{"formula": "Ag4NiTeO6", "sg": "P-1, triclinic", "xc": "r²SCAN+U", "⟨q_Bader⟩(Ag) [e]": 0.58, "⟨q_Bader⟩(Ni) [e]": 1.35, "⟨q_Bader⟩(Te) [e]": 3.36, "⟨q_Bader⟩(O) [e]": -1.17}
{"formula": "CaMg14Al", "sg": "Amm2, orthorhombic", "xc": "r2SCAN", "⟨q_Bader⟩(Ca) [e]": 1.16, "⟨q_Bader⟩(Mg) [e]": 0.14, "⟨q_Bader⟩(Al) [e]": -2.78}
{"formula": "Ti4Ta4Nb3", "sg": "C2/m, monoclinic", "xc": "r2SCAN", "⟨q_Bader⟩(Ti) [e]": 0.92, "⟨q_Bader⟩(Ta) [e]": -0.60, "⟨q_Bader⟩(Nb) [e]": -0.42}
{"formula": "Mo2Co3Si Laves phase", "xc": "r2SCAN", "⟨q_Bader⟩(Mo) [e]": 0.61, "⟨q_Bader⟩(Co) [e]": -0.44, "⟨q_Bader⟩(Si) [e]": 0.10}
{"formula": "ZnAl", "sg": "P4/nmm, tetragonal", "xc": "r2SCAN", "⟨q_Bader⟩(Zn) [e]": -0.29, "⟨q_Bader⟩(Al) [e]": 0.29}
{"formula": "Na2CeF6", "sg": "P321", "xc": "r2SCAN", "⟨q_Bader⟩(Na) [e]": 0.91, "⟨q_Bader⟩(Ce) [e]": 2.67, "⟨q_Bader⟩(F) [e]": -0.75}
{"formula": "Ca3NiIn3Si2", "sg": "P-62m, hexagonal", "xc": "r2SCAN", "⟨q_Bader⟩(Ca) [e]": 1.35, "⟨q_Bader⟩(Ni) [e]": -0.83, "⟨q_Bader⟩(In) [e]": -0.14, "⟨q_Bader⟩(Si) [e]": -1.39}
{"formula": "Mg12ZnIn3", "sg": "P4/mmm, tetragonal", "xc": "r2SCAN", "⟨q_Bader⟩(Mg) [e]": 1.05, "⟨q_Bader⟩(Zn) [e]": -2.53, "⟨q_Bader⟩(In) [e]": -3.34}
{"formula": "Ca9Al4", "sg": "I4/m, tetragonal", "xc": "r2SCAN", "⟨q_Bader⟩(Ca) [e]": 1.21, "⟨q_Bader⟩(Al) [e]": -2.63}
{"formula": "RbAgH2Cl4", "sg": "I222", "xc": "r²SCAN+rVV10", "⟨q_Bader⟩(Rb) [e]": 0.87, "⟨q_Bader⟩(Ag) [e]": 0.59, "⟨q_Bader⟩(H) [e]": 0.42, "⟨q_Bader⟩(Cl) [e]": -0.58}
{"formula": "C11H11NO4", "sg": "P21, monoclinic", "xc": "r²SCAN+rVV10", "⟨q_Bader⟩(C) [e]": 0.44, "⟨q_Bader⟩(H) [e]": 0.12, "⟨q_Bader⟩(O) [e]": -1.19, "⟨q_Bader⟩(N) [e]": -1.31}
{"formula": "YSc3", "sg": "Pmmn", "xc": "r2SCAN", "⟨q_Bader⟩(Y) [e]": 0.59, "⟨q_Bader⟩(Sc) [e]": -0.11}
{"formula": "Ba3Mg7Al2", "sg": "R-3m", "xc": "r2SCAN", "⟨q_Bader⟩(Ba) [e]": 0.98, "⟨q_Bader⟩(Mg) [e]": 0.29, "⟨q_Bader⟩(Al) [e]": -2.48}
{"formula": "Sc6CN2", "sg": "C2/m", "xc": "r2SCAN", "⟨q_Bader⟩(Sc) [e]": 1.40, "⟨q_Bader⟩(C) [e]": -2.36, "⟨q_Bader⟩(N) [e]": -2.06}
{"formula": "LiNi(SO4)2", "sg": "P1, triclinic", "xc": "r²SCAN+U", "⟨q_Bader⟩(Li) [e]": 0.92, "⟨q_Bader⟩(Ni) [e]": 1.54, "⟨q_Bader⟩(S) [e]": 4.10, "⟨q_Bader⟩(O) [e]": -1.33}
{"formula": "Li2MgSi", "sg": "P-43m", "xc": "r2SCAN", "⟨q_Bader⟩(Li) [e]": 0.85, "⟨q_Bader⟩(Mg) [e]": 1.50, "⟨q_Bader⟩(Si) [e]": -3.20}
{"formula": "Ta2O3(SeO3)2", "sg": "P21/c", "xc": "r2SCAN", "⟨q_Bader⟩(Ta) [e]": 3.09, "⟨q_Bader⟩(Se) [e]": 2.19, "⟨q_Bader⟩(O) [e]": -1.17}
{"formula": "Y2FeIr2", "sg": "Immm, orthorhombic", "xc": "r2SCAN", "⟨q_Bader⟩(Y) [e]": 1.69, "⟨q_Bader⟩(Fe) [e]": 0.17, "⟨q_Bader⟩(Ir) [e]": -1.77}
{"formula": "NH4AlF4", "sg": "P42/mbc", "xc": "r²SCAN+rVV10", "⟨q_Bader⟩(N) [e]": -1.17, "⟨q_Bader⟩(H) [e]": 0.51, "⟨q_Bader⟩(Al) [e]": 2.65, "⟨q_Bader⟩(F) [e]": -0.88}
{"formula": "Mg5Hf3", "sg": "P4/mmm", "xc": "r2SCAN", "⟨q_Bader⟩(Mg) [e]": 0.29, "⟨q_Bader⟩(Hf) [e]": -0.48}
{"formula": "Cr2CoB2", "sg": "P4/mbm, tetragonal", "xc": "r2SCAN", "⟨q_Bader⟩(Cr) [e]": 0.93, "⟨q_Bader⟩(Co) [e]": -0.05, "⟨q_Bader⟩(B) [e]": -0.90}
{"formula": "Y2CoRh", "sg": "P4/mmm", "xc": "r2SCAN", "⟨q_Bader⟩(Y) [e]": 1.52, "⟨q_Bader⟩(Co) [e]": -1.23, "⟨q_Bader⟩(Rh) [e]": -1.82}
{"formula": "Sc2Nb4Al3C3", "sg": "C2/c", "xc": "r2SCAN", "⟨q_Bader⟩(Sc) [e]": 1.61, "⟨q_Bader⟩(Nb) [e]": 1.05, "⟨q_Bader⟩(Al) [e]": -0.56, "⟨q_Bader⟩(C) [e]": -1.91}
{"formula": "pyridine iodine monochloride", "sg": "P-1, triclinic", "xc": "r²SCAN+rVV10", "⟨q_Bader⟩(C) [e]": 0.24, "⟨q_Bader⟩(H) [e]": 0.22, "⟨q_Bader⟩(N) [e]": -1.37, "⟨q_Bader⟩(I) [e]": -0.70, "⟨q_Bader⟩(Cl) [e]": -0.18}